compound, symmetry, case, method, remark, result, observed
simple cubic Bi, Pm-3m, -, r2SCAN meta-GGA, -, bulk modulus K 51 GPa, Bi (R-3m): bulk modulus = 30 GPa
Ru-Ti-Al compound RuTi3Al4, "P4/mmm, no. 123", on the lattice of RuCu3Al4, HSE06 hybrid DFT, -, bulk modulus K 237 GPa, -
ordered ZnSe0.125Te0.875, "R3m, no. 160", -, HSE06 hybrid DFT, -, computed band gap 1.71 eV, -
Au8Zn2Cd, C2/m, -, MACE-MPA-0 (machine-learned potential), -, heat of formation -0.14 eV/atom, -
Si2H6Zn, "P2_1/c, no. 14", -, PET-OMAD-S+D3(BJ) (machine-learned potential), doubtful: it relaxed to a cell whose proportions differ from the given one's by over 8%, volume 10.6 A^3/atom, -
KScSeTe, "R3m, no. 160", -, HSE06 hybrid DFT, -, computed band gap 1.70 eV, -
Y-Mn-Rh compound YMnRh2, "P4/mmm, no. 123", -, PET-OMat-S (machine-learned potential), without LO-TO splitting, maximum zone-center phonon frequency (no LO-TO splitting) 212 cm-1, -
BaSrGa2H10, Imm2, -, SevenNet-l3i5 (machine-learned potential), without LO-TO splitting, maximum zone-center phonon frequency (no LO-TO splitting) 2111 cm-1, -
Ni5Cu7, P3m1, +1.2% biaxial strain in the (0001) plane, r2SCAN meta-GGA, -, computed band gap 0.00 eV, -
SrMnWO6 (strontium manganese tungsten oxide), "P312, no. 149", -, r2SCAN meta-GGA, -, heat of formation -2.55 eV/atom, -
C2H6S2, "P2_12_12_1, no. 19", -, rVV10, -, volume 11.1 A^3/atom, -
Pu-Co compound PuCo2, "Fd-3m, no. 227", -, optPBE-vdW, doubtful; without LO-TO splitting, maximum zone-center phonon frequency (no LO-TO splitting) 309 cm-1, -
In3GaTa4O16 (indium gallium tantalum oxide), "C2, no. 5", -, DFT (PBEsol), -, computed band gap 3.56 eV, -
Li-Ti-Ir-Sn compound LiTiIrSn, "F-43m, no. 216", -, HSE06 hybrid DFT, -, volume 15.2 A^3/atom, -
Ta3B4, Immm, +1.5% uniaxial strain along [001], r2SCAN meta-GGA, -, electronic density of states near the Fermi level (within about 0.2 eV) 0.249 states/eV per atom; strain energy per atom 3.582 meV atom⁻¹; applied uniaxial stress (σ > 0 for tension) 7.286 GPa, -
SnPb2O4 (tin lead oxide), "Pmc2_1, no. 26", -, HSEsol, -, computed band gap 1.22 eV, -